Compound	Symmetry	System	Method	Remark	Result
AcH3	Fm-3m	-	r2SCAN	-	volumetric mass density 7.77 g/cm³; energy relative to competing phases -47 meV per atom; cohesive energy per atom 3.31 eV per atom
SrTeS3	P213	temperature: 300	Boltzmann equation in PET-MAD, on a structure that the potential relaxed and DFT didn't	-	mean lattice thermal conductivity κ_L at 300 K (BTE, machine learning potential) 0.90 W/mK; BTE-calculated κ_latt in the direction of easiest heat flow at 300 K (ML interatomic potential) 0.90 W/mK; lowest directional lattice thermal conductivity at 300 K from the Boltzmann transport equation with a machine-learning interatomic potential 0.90 W/mK; ratio of largest to smallest principal lattice thermal conductivity at 300 K from the phonon Boltzmann equation with a machine-learnt potential 1.00; κ_L,avg (300 K, isotopically pure, BTE, MLIP) 0.90 W/mK; average phonon linewidth-to-frequency ratio at 300 K from the Boltzmann transport equation with a machine-learned interatomic potential 3.4 %
Tl2AgCuS2	P2_1/c	-	r2SCAN	without LO-TO splitting	highest optical phonon frequency at Γ 387 cm-1
Li6Ba2Au	Cmcm	-	r²SCAN+rVV10	the magnetic order is undecided	largest atom-resolved magnetic moment 0.15 μB; magnetisation μ_0M 0.01 T; spin polarization ratio at the Fermi energy (absolute value) 10 %; min(E_non-FM) − E_FM 39 meV per magnetic atom
LiCuSn2	P4/mmm	-	PBEsol	-	computed bandgap 0.00 eV
hexagonal antiperovskite Ba3SbN	P6_3/mmc	-	r2SCAN	-	volumetric mass density 5.46 g/cm³; energy relative to competing phases -135 meV per atom; cohesive energy per atom 3.78 eV per atom
TiSnO4	P2/c	-	r²SCAN, of the electrons alone, at long wavelengths	-	index of refraction 2.297; birefringence 0.087
TiCuSn	P63mc	element: Sn	r²SCAN, harmonic	-	r2SCAN frequency of the lowest optical mode at Γ (negative values denote imaginary frequencies) 84 cm-1; highest Γ-point phonon frequency without LO-TO splitting (r2SCAN) 236 cm-1; lowest cell-doubling phonon frequency (r2SCAN, negative if imaginary) 67 cm-1; r2SCAN most negative phonon frequency (0 if no imaginary modes) 0 cm-1; highest r2SCAN phonon frequency 255 cm-1; mean phonon wavenumber at the r²SCAN level 160 cm-1
PbMg(CO3)2	R32	-	r2SCAN	-	formation energy per atom -1.83 eV per atom
CeThN2Te	P3m1	-	HSE06	-	computed smallest direct gap 1.26 eV
Sn2SbTe2	I4/mmm	-	r2SCAN	-	volumetric mass density 6.46 g/cm³; energy relative to competing phases 43 meV per atom; cohesive energy per atom 2.89 eV per atom; N(E_F) 0.07 per eV per atom
BaAuGe	Fmm2	-	r2SCAN	-	magnetization M 0.00 μ_B/atom
LaCoBeSi2	I-4m2	-	r2SCAN	-	formation energy per atom -0.53 eV per atom
antiperovskite Ni3CdC	-	-	r2SCAN	-	average volume per atom 11.2 Å³ per atom
PbIn2S4	Pnma	-	r2SCAN	-	conduction-band density of states effective mass 1.73 m_0; m*_e along the lightest axis 0.56 m_0; m*_e along the heaviest axis 1.26 m_0; splitting between the lowest and next conduction bands at the conduction band minimum 0.00 eV; density of states effective mass of holes m_dh 2.27 m_0; m_h* along the lightest direction 1.31 m_0
NaAuIn2	Cmcm	-	r²SCAN+rVV10	-	magnetization M 0.00 μ_B/atom